Computed values

DFT (PBE) gives Pb substituting for Bi in Au4SnBi [R3] (1 in 4) a density of states within about 0.4 eV of the Fermi level of 0.345 states/eV per atom. PW91 gives a neutral O monovacancy (next to 1 Nb and 1 Zr) in NbZrBa2O6 [P4/mmm, tetragonal] (30-site supercell) a density of states within about 0.4 eV of the Fermi level of 0.270 states/eV per atom. DFT (PBEsol) gives a Sn dopant on a Ge site in 312 MAX phase Ti3C2Ge (on 1 of 8 sublattice sites) a density of states within about 0.4 eV of the Fermi level of 0.301 states/eV per atom. DFT (r2SCAN) gives Nb2Cd3P4 [P-43m] a density of states within about 0.4 eV of the Fermi level of 0.560 states/eV per atom. RPBE predicts that SrSbP [P4/nmm, tetragonal] (remark: doubtful) has a density of states within about 0.4 eV of the Fermi level of 0.219 states/eV per atom. DFT (r2SCAN) gives VWO4 [P-6m2, hexagonal] a density of states within about 0.4 eV of the Fermi level of 0.171 states/eV per atom, a spin polarisation near the Fermi level of -42.37 % and a largest spin moment on one atom of 0.626 μB. DFT (PBE) predicts that PdPtGe2(100) [Pmn21, orthorhombic] (3.7 Å slab) has a density of states within about 0.4 eV of the Fermi level of 0.389 states/eV per atom. DFT (r2SCAN) gives RuTaO4 [Pmmm, orthorhombic] a density of states within about 0.4 eV of the Fermi level of 0.530 states/eV per atom. DFT (LDA) predicts that PtSeTe [P-3m1, trigonal] has a density of states within about 0.4 eV of the Fermi level of 0.394 states/eV per atom. DFT (r2SCAN) gives ordered Sn0.25Ge0.75 [Pmn21, orthorhombic] a density of states within about 0.4 eV of the Fermi level of 0.029 states/eV per atom. rVV10 gives a neutral W-on-Ta antisite in TaNbW5Mo [R3m] (32-atom cell) a density of states within about 0.4 eV of the Fermi level of 0.427 states/eV per atom. rSCAN predicts that W4GeSi7 [Amm2] has a density of states within about 0.4 eV of the Fermi level of 0.111 states/eV per atom. DFT (PBEsol) predicts that a neutral Nb-on-V antisite in VNbO4 [I41md] (36-atom cell) has a density of states within about 0.4 eV of the Fermi level of 0.437 states/eV per atom, a spin polarisation near the Fermi level of 46.65 %, a net spin moment of the cell of 11.29 μB and a largest spin moment on one atom of 1.366 μB. DFT (PBE) predicts that a neutral Pb-on-Te antisite defect in CdPbTe2 [R-3m, rhombohedral] (28-site supercell) has a density of states within about 0.4 eV of the Fermi level of 0.253 states/eV per atom. DFT (PBEsol) gives a neutral Si monovacancy (next to 1 Mo, 5 Si and 4 W) in MoW2GeSi5 [Cm, monoclinic] (27-site supercell) a density of states within about 0.4 eV of the Fermi level of 0.363 states/eV per atom. DFT (PBEsol) predicts that a Ge dopant on an As site in Ga4N3As [P3m1, trigonal] (on 1 of 4 sublattice sites) has a density of states within about 0.4 eV of the Fermi level of 0.096 states/eV per atom. r2SCAN+D4 gives ordered Rb0.5K0.5Ba1.5Sr1.5 [Pm, monoclinic] a density of states within about 0.4 eV of the Fermi level of 1.355 states/eV per atom. DFT (r2SCAN) predicts that Hf6ZrTiC2N6 [Pm] has a density of states within about 0.4 eV of the Fermi level of 0.283 states/eV per atom. DFT (LDA) predicts that a neutral Ti monovacancy (next to 6 S) in ordered TiS1.5Se0.5 [P3m1, trigonal] (24-site supercell) (remark: doubtful: the average over energy may be far from the value at the Fermi level itself, and can even change the other way) has a density of states within about 0.4 eV of the Fermi level of 0.430 states/eV per atom. LAK gives NbTa2AsC2 [Pm, monoclinic] a density of states within about 0.4 eV of the Fermi level of 0.504 states/eV per atom. DFT (PBEsol) predicts that Al4CuRu [P4/mmm, tetragonal] has a density of states within about 0.4 eV of the Fermi level of 0.372 states/eV per atom. WC predicts that Sn2InAu [P-6m2, hexagonal] has a density of states within about 0.4 eV of the Fermi level of 0.447 states/eV per atom. DFT (PBE) gives a Ta dopant on a Zr site in tetragonal Al3Zr (25% Ta doping) a density of states within about 0.4 eV of the Fermi level of 0.276 states/eV per atom. DFT (PBEsol) gives a neutral Cu monovacancy (next to 4 Al and 8 Cu) in AlCu3 [Pmmm, orthorhombic] (32-site supercell) a density of states within about 0.4 eV of the Fermi level of 0.292 states/eV per atom. DFT (PBEsol) predicts that a neutral Y monovacancy in YLaB4C4 [P4/m, tetragonal] (40-site supercell) has a density of states within about 0.4 eV of the Fermi level of 0.139 states/eV per atom. DFT (PBE) gives a B dopant on a C site in HfTiCN [R-3m, rhombohedral] (12.5% B doping) a density of states within about 0.4 eV of the Fermi level of 0.317 states/eV per atom. DFT (LDA) predicts that a neutral S-on-Mo antisite in MoVS2Se2 [P-6m2] (24-atom cell) has a density of states within about 0.4 eV of the Fermi level of 0.534 states/eV per atom, a spin polarisation near the Fermi level of -2.66 %, a net spin moment of the cell of 2.027 μB and a largest spin moment on one atom of 0.433 μB. revPBE gives In3AsSb2 [Cmc21] a density of states within about 0.4 eV of the Fermi level of 0.340 states/eV per atom. r2SCAN+D3(BJ)-ATM gives C substituting for N (next to 6 Zr) in Hf3Zr4N7 [P-1] (1 in 14) a density of states within about 0.4 eV of the Fermi level of 0.298 states/eV per atom. DFT (LDA) predicts that a neutral Te vacancy (next to 1 Ga and 3 Li) in LiGaTe2 [R3m] (28-atom cell) has a density of states within about 0.4 eV of the Fermi level of 0.066 states/eV per atom. TPSS gives a neutral N monovacancy (next to 5 Ta) in NbTa5C3N3 [Imm2, orthorhombic] (36-site supercell) a density of states within about 0.4 eV of the Fermi level of 0.326 states/eV per atom. DFT (PBEsol) predicts that a Zr dopant on a W site (site 2 of 3) in ordered W0.875Mo0.125 [P-4m2, tetragonal] (14.3% Zr doping) has a density of states within about 0.4 eV of the Fermi level of 0.620 states/eV per atom.